Computed values

At the MACE-MPA-0 (machine-learned potential) level, Na2CoNiO4 [C2/m] shows a bulk modulus of 107 GPa. At the PET-OMat-S (machine-learned potential) level, Hf$_{6}$NO [No. 148] shows a shear modulus (Hill average) of 77.17 GPa, a Young's modulus (Hill average) of 196.3 GPa, an elastic constant C11 of 231.5 GPa, an elastic constant C12 of 100.2 GPa, an elastic constant C13 of 90.89 GPa and an elastic constant C33 of 266.1 GPa. According to DFT (PBEsol), PtCo3Si8 [Cmmm] has an energy of formation of -0.57 eV per atom. At the DFT (PBEsol) level, WSrF$_{6}$ [No. 12] shows an energy relative to the P312 structure of 11.18 meV/atom.